Computed values

With PBEsol, we obtain for Cu₂NiSn (Amm2) (under uniaxial strain of -1.2% in the [010] direction) a lattice constant a of 4.265 Å, a lattice constant b of 5.368 Å, a lattice constant c of 9.259 Å, a density of 9.541 g/cm³, a mean distance to the nearest neighbour of 2.563 Å and a shortest distance from Cu to its first shell of neighbours of 2.503 Å.
With SevenNet-0 (machine-learned potential), we obtain for Ag₃Li₃Sn₂ (Pmm2) (-4.5% biaxial strain parallel to (001), zero out-of-plane strain) an energy relative to the unstrained cell of 30.41 meV/atom and a mean in-plane stress, positive in tension of -6.767 GPa.
With r²SCAN, we obtain for NiO₆Sr₂Te (I4/m) (under uniaxial strain of +0.5% in the [001] direction) (remark: not the ground state) a net moment of 0.2 μB per atom.
With PBE, we obtain for MgO₂Sn (P3m1) a calculated smallest direct gap of 1.288 eV.
Calculations on O₄Ru (C2/c) (+1.5% (100) biaxial strain) with LDA yield an energy relative to the unstrained cell of 0.863 meV/atom and a mean in-plane stress, positive in tension of 0.685 GPa.
With PBE, we obtain for Mg3ZnO4 (P4/mmm) a shear modulus (Hill average) of 101.0 GPa, a Young's modulus (Hill average) of 248.4 GPa, an elastic constant C11 of 302.8 GPa, an elastic constant C12 of 52.76 GPa and an elastic constant C13 of 103.7 GPa.
With PET-OMat-S (machine-learned potential), we obtain for B₂O₇SrTi₂ (R32) (uniaxial strain ∥ [112̄0]: +3%, transverse dimensions constant) an energy relative to the unstrained cell of 5.302 meV/atom and a uniaxial stress, positive in tension of 3.426 GPa.
With PBEsol, we obtain for N₈Sc₇Y (P2/m) (-3% (001) biaxial strain) a longest distance from Y to its first shell of neighbours of 2.299 Å and a strain normal to the (001) plane of 1.411 %.
Calculations on RuPdZn2 (Pmm2) with LDA yield a longest distance from Pd to its first shell of neighbours of 2.774 Å.
Calculations on KLaO₆Ti₂ (Amm2) (under 8 GPa) with GW (G0W0@PBE) yield a calculated smallest direct gap of 3.592 eV.
When GaInO3 (β-Ga2O3 type, C2/m) at ambient pressure is measured, the band gap is 3.3 eV (approximate). With PBE0@PBE, we obtain for GaInO₃ (I4/mcm) (under 3 GPa) a calculated smallest direct gap of 2.397 eV.
Calculations on Ti2VWSi8 (C222) (-3% biaxial strain in the (001) plane) with PBE yield a density of states within about 0.4 eV of the Fermi level of 0.363 states/eV per atom, an energy relative to the unstrained cell of 34.37 meV/atom and a mean in-plane stress, positive in tension of -13.97 GPa.
Calculations on ordered Ba₀.₅Sr₀.₅TiO₃ (Fm3̄m) with WC yield a volume of 12 Å³ per atom.
With PBE, we obtain for D023 HfAl3 (I4/mmm) a volume of 17 Å³ per atom.
Calculations on ordered In₀.₂₅Ga₀.₅Al₀.₂₅Sb (Cm) with SevenNet-0 (machine-learned potential) yield a bulk modulus of 40 GPa.
With MACE-MPA-0+D3(BJ) (machine-learned potential), we obtain for ordered W₀.₅Mo₀.₅S₁.₅Se₀.₅ (P3m1) (-2% (0001) biaxial strain) a volume of 18 Å³ per atom.
Calculations on CrFeO₃ (R32) with r²SCAN yield a net moment of 0.0 μB per atom.
With PBE+D3(BJ), we obtain for ordered Hf₀.₇₅Zr₀.₂₅S₁.₂₅Se₀.₇₅ (Pm) (uniaxial strain ∥ [100]: +4.5%, transverse dimensions constant) a mean electron mass of 0.51 electron masses.
With PET-OMat-S (machine-learned potential), we obtain for ordered WTiSi₁.₅Ge₀.₅ (Pmm2) (+2% (010) biaxial strain) an energy relative to the unstrained cell of 7.850 meV/atom and a mean in-plane stress, positive in tension of 3.675 GPa.
As measured, TaC (Fm-3m) has a bulk modulus of 330 GPa. With PBE, we obtain for rock-salt TaC (Fm-3m) a bulk modulus of 325 GPa.
With SevenNet-l3i5+D3(BJ) (machine-learned potential), we obtain for ordered AlP₀.₅As₀.₅ (R3m) (under uniaxial strain of -1.5% in the [112̄0] direction) a lowest optical phonon at the zone centre (negative if imaginary) of 85.01 cm⁻¹.
Calculations on Fe₃Lu₂Ru₃Si₄ (P2/m) with revPBE+U yield a calculated band gap of 0.0 eV.
Calculations on CaGe₄HfRu₄ (C2/m) with MACE-MPA-0 (machine-learned potential) yield an energy of formation of -0.4 eV per atom.
With PBEsol, we obtain for As₃Ga₆NPSb (Cm) a density of states within about 0.4 eV of the Fermi level of 0.088 states/eV per atom.